Calculated properties

hybrid DFT (HSE06) run on HfO2 (hafnia) in Pca21, complex formed by a Sc atom occupying a Hf lattice site and an Y atom occupying a Hf lattice site (remark: the host may rearrange around Sc_Hf–Y_Hf(+1); a lower state of Sc_Hf–Y_Hf(+1) may be missing) finished: net spin moment (charge +1) = 1 μB
hybrid DFT (HSE06) run on alpha-aluminum oxide in R-3c, complex formed by an Y atom occupying an Al lattice site and a missing O atom (remark: a lower state of Y_Al–v_O(+3) may be missing) finished: net spin moment (charge +3) = 1 μB
hybrid DFT (HSE06) run on diamond cubic silicon in Fd-3m, Se–vacancy pair (remark: another spin is within 0.1 eV) finished: net spin moment (charge 0) = 2 μB
hybrid DFT (HSE06) run on wurtzite gallium nitride in P63mc, complex formed by a Mn atom occupying a Ga lattice site and a missing Ga atom (remark: another spin is within 0.1 eV) finished: net spin moment (charge +2) = 1 μB, net spin moment (charge +1) = 2 μB, net spin moment (charge 0) = 5 μB, net spin moment (charge -1) = 2 μB
hybrid DFT (HSE06) run on monoclinic zirconium dioxide in P21/c, complex formed by a Sr atom occupying a Zr lattice site and the F interstitial (remark: Sr_Zr–F_i(-1) can rearrange into a lower defect; the host may rearrange around Sr_Zr–F_i(-1); Sr_Zr–F_i can rearrange into a lower defect) finished: net spin moment (charge -1) = 0 μB